Computed values

* Au4 Cd2 Sr1 in I4/mmm, #139: r2SCAN meta-GGA wavelength (dip in reflectance) 720 nm, reflectance (dip in reflectance) 63 %
* Y2Ru5InB2 in P4/mbm: r2SCAN meta-GGA wavelength (dip in reflectance) 520 nm, reflectance (dip in reflectance) 37 %
* Ga1 Ge2 Ni1 Sr1 in I-4m2, #119: r2SCAN meta-GGA wavelength (dip in reflectance) 410 nm, reflectance (dip in reflectance) 39 %
* BiSc6Se5 in C2/m: r2SCAN meta-GGA wavelength (dip in reflectance) 610 nm, reflectance (dip in reflectance) 22 %
* Al1 Hf1 Zn1 in P-6m2, #187: r2SCAN meta-GGA wavelength (dip in reflectance) 460 nm, reflectance (dip in reflectance) 45 %
* Rh2 Sc2 Zn1 in Immm, #71: r2SCAN meta-GGA wavelength (dip in reflectance) 510 nm, reflectance (dip in reflectance) 47 %
* Cd2 In2 Pd3 in R-3m, #166: r2SCAN meta-GGA wavelength (dip in reflectance) 410 nm, reflectance (dip in reflectance) 37 %
* Pt1 Te2 in P6_3mc, #186: r²SCAN+rVV10 wavelength (dip in reflectance) 560 nm, reflectance (dip in reflectance) 52 %
* Ag1 In1 La1 Sc1 in F-43m, #216: r2SCAN meta-GGA wavelength (dip in reflectance) 600 nm, reflectance (dip in reflectance) 40 %
* Hf1 Mg1 Zn11 in C2/m, #12: r2SCAN meta-GGA wavelength (dip in reflectance) 720 nm, reflectance (dip in reflectance) 59 %
* Ba1 Ca1 In4 Mg2 in R-3m, #166: r2SCAN meta-GGA wavelength (dip in reflectance) 690 nm, reflectance (dip in reflectance) 63 %
* Bi1 Y2 in I4/mmm, #139: r²SCAN+rVV10 wavelength (dip in reflectance) 580 nm, reflectance (dip in reflectance) 34 %